DFT results

Within DFT-PBE, CuGaO₂ (space group #160) (under an applied pressure of 1.5 GPa) is found to have a change in volume of -1.572 %.

ordered Cd₀.₂₅Zn₀.₇₅Te (space group #8) ((001) biaxial strain, ε = -2.25%) was studied in RPBE, where its electron effective mass equals 0.08 electron masses.

Within rev-vdW-DF2, Ge2BiSb3Te8 (space group Pm) (+2% biaxial strain in the (001) plane, other dimensions held) is found to have a mean distance to the nearest neighbour of 3.007 Å, a shortest distance from Ge to its first shell of neighbours of 2.874 Å and a longest distance from Ge to its first shell of neighbours of 2.907 Å.

rutile IrO₂ (ε = -3% along [110], all other strain components zero) was studied in DFT-r2SCAN, where its density of states within about 0.2 eV of the Fermi level equals 0.454 states/eV per atom, its energy relative to the unstrained cell equals 17.67 meV/atom and its uniaxial stress, positive in tension equals -18.45 GPa.

Within DFT-r2SCAN, Tl₂FeCrF₇ (space group #74) is found to have a magnetic moment of 0.7 μB per atom.

spinel CoNi₂S₄ (under an applied pressure of 12 GPa) was studied in DFT-PBEsol, where its density of states within about 0.4 eV of the Fermi level equals 0.441 states/eV per atom.

Within DFT-PBE, K2TaNbSe6 (space group P4/mmm) is found to have a density of states within about 0.2 eV of the Fermi level of 0.420 states/eV per atom.

Within WC, CoWP (space group Pnma) (+3% biaxial strain in the (001) plane, other dimensions held) is found to have a density of states within about 0.4 eV of the Fermi level of 0.638 states/eV per atom, an energy relative to the unstrained cell of 40.04 meV/atom and a mean in-plane stress, positive in tension of 16.43 GPa.

Ca2SbTaO6 (space group I4/m) (at 2 GPa) was studied in DFT-PBE, where its calculated smallest direct gap equals 1.662 eV.

Within DFT-PBE, NbMn₃Ag₂C (space group #227) is found to have a volume of 15 Å³ per atom.

Within DFT-PBEsol, GaLuO3 (space group R3) is found to have a density of 8.184 g/cm³, a mean distance to the nearest neighbour of 2.013 Å, a lattice constant a of 5.419 Å, a lattice constant c of 14.01 Å and a mean distance from the Lu site to its 6 nearest neighbours of 2.224 Å. As measured, GaLuO3 (phase not stated) has a density of 8.8 g/cm³.

Within DFT-PBE, AlAs (space group Pa-3) is found to have a bulk modulus of 66 GPa. Experimentally, AlAs (zincblende, F-43m) has a bulk modulus of 77 GPa.